- RbKTeF6 in P3, trigonal, neutral Xe interstitial, 27 atoms per supercell: WC calculated maximum bandgap in the neighbourhood of the Fermi energy 4.670 eV, calculated HOMO-LUMO gap 4.670 eV
- GaAl7N7As in Pm, monoclinic, Al-site Sc (site 1 of 7), 1 out of 14: r²SCAN cell parameter a 5.207 Å, unit-cell parameter b 3.241 Å, c lattice constant 11.30 Å, mean distance between the dopant and its 4 nearest neighbours 2.101 Å, atomic volume change ΔΩ/Ω_0 2.075 %
- BeCu2SnTe4 in I-4, Bi substituting for Te, 1 in 16: r²SCAN substitution energy 1.29 eV
- Ca2AgInSe4 in I-42m, tetragonal: r²SCAN V/N 31.7 Å3/atom
- Y2AuAg3 in P4mm, (110) surface, 5.2 Å film: GGA-PBEsol surface energy γ 1.06 J/m²
- ordered Hf0.6Zr0.4Se2 in C2/m, monoclinic: rVV10 (remark: doubtful) average electron effective mass 0.50 m₀
- ScTi2Zn6 (10-10) in P6/mmm, hexagonal, 6.4 Å slab: HSE (remark: doubtful: it includes the strain energy of another functional's geometry) surface energy γ 1.70 J/m²
- Hf2TiTe6 in P-3m1, trigonal, Te-site I (site 1 of 3), 1 out of 24: HSE06+D3(BJ) density of states within about 0.4 eV of the Fermi energy 0.271 states/eV per atom
- ScPdAg (010) in Cmcm, orthorhombic, 13.7 Å slab: LDA (remark: doubtful: it includes the strain energy of another functional's geometry) surface energy γ 1.90 J/m²
- Ti2NbMo3 in C2, monoclinic, Mo-site Fe (next to 6 Mo, 4 Nb and 4 Ti), 1 out of 12: HSE substitution energy 1.54 eV
- BaPdInGa in R3m, (11-20) surface, 6.7 Å film: optB88-vdW (remark: doubtful: it includes the strain energy of another functional's geometry) surface energy γ 0.76 J/m²
- Ca2Pd2Au3 in C2/m, (001) surface, 12.8 Å film: HSE work function φ 4.30 eV
- Sr3VN3 in Cmcm, orthorhombic, neutral vanadium vacancy, 28 atoms per supercell: evGW0@r2SCAN (remark: doubtful) calculated maximum bandgap in the neighbourhood of the Fermi energy 0.732 eV, calculated HOMO-LUMO gap 0.732 eV
- Pt2Pd2Ni5 (100) in C2/m, monoclinic, 15.6 Å slab: GGA-PBEsol calculated VBM–CBM gap 0.00 eV
- AgGa6 in P4/mmm, tetragonal: r²SCAN density of states within about 0.4 eV of the Fermi energy 0.345 states/eV per atom
- SrTa2O6, (010) film, about 8 Å thick (on the ordered crystal's own axes): r²SCAN valence band maximum below the vacuum level 6.67 eV
- ZnCd3Hg6S2Te8 in Cm: Stillinger-Weber (force field) arithmetic mean of the Voigt and Reuss shear moduli 18.29 GPa, Hill-averaged Young's modulus 48.56 GPa, highest Γ-point phonon frequency of the simulation cell 389.6 cm⁻¹, ΔE_mix vs. R3m Cd2Hg3STe4 and R3m Zn2Hg3STe4 -10.42 meV per atom, ν_VRH 0.327, longitudinal acoustic velocity (polycrystalline average) 3.155 km s⁻¹
- TaV2Si6 in C222, orthorhombic: GGA-PBEsol B_0 189 GPa
- ordered In0.25Ga0.75Te0.25Se0.75 in P3m1, trigonal: HSEsol calculated maximum bandgap in the neighbourhood of the Fermi energy 1.106 eV, calculated HOMO-LUMO gap 1.106 eV
- Cu2SiSeTe2 (010) in Cmc2_1, orthorhombic, 3.5 Å slab: HSE calculated VBM–CBM gap 2.02 eV
- TiNbRu6 in P4/mmm, tetragonal, neutral Ru vacancy (next to 4 Nb and 8 Ru), 32-site supercell, all Δμ = 0 relative to the elemental phases: PET-MAD-S 1.6 (machine-learned potential) formation enthalpy 1.81 eV
- ZrPtPd2 (001) in Cmcm, orthorhombic, 9.2 Å slab: r²SCAN surface energy γ 1.68 J/m²
- K2NiF4-type Ca2SiO4 (100), 3.6 Å slab: LDA valence band maximum below the vacuum level 4.55 eV
- Mg4Ag4Zn7Ga in C2, monoclinic, far configuration: HISS (remark: doubtful: it includes the strain energy of another functional's geometry) binding energy E_b of the defect pair (negative for attraction) 0.046 eV
- Pb3Sn3S2Se4 (10-10) in P-3m1, trigonal, 7.3 Å slab: LDA (remark: doubtful: it includes the strain energy of another functional's geometry) surface energy γ 0.46 J/m²
- Ba2AlSiP in P21/m, (010) surface, 4.3 Å film: HSE12 calculated smallest valence-to-conduction band gap at the same k-point 0.927 eV
- Mg2Ag4Ga2OF13 in P1, triclinic, two solute atoms near each other: r2SCAN+rVV10 total magnetic moment per cell 2 Bohr magnetons, maximum spin magnetic moment on a single atom 0.526 Bohr magnetons
- YScCu2O4 in P-3m1, trigonal, Cu-site Ni, 1 out of 8: GGA-PBEsol total magnetic moment per cell 1 Bohr magnetons, maximum spin magnetic moment on a single atom 0.846 Bohr magnetons
- Ta5WMo6 in Immm, orthorhombic: EAM (force field) (remark: without LO-TO splitting) highest optical phonon frequency at Γ 238 cm⁻¹
- Ba2MgSeO6 in Fm-3m, cubic, neutral H interstitial, 40 atoms per supercell: GGA-PBEsol (remark: doubtful) total magnetic moment per cell 0.481 Bohr magnetons, maximum spin magnetic moment on a single atom 0.072 Bohr magnetons
- Hf2IrPd in Cmcm, (010) surface, 9.6 Å film: GGA-PBEsol work function φ 3.86 eV
- Sc2Zn3In3 in Pmmm, orthorhombic, Sc-site Nb, 1 out of 8: GGA-PBEsol substitution energy 0.98 eV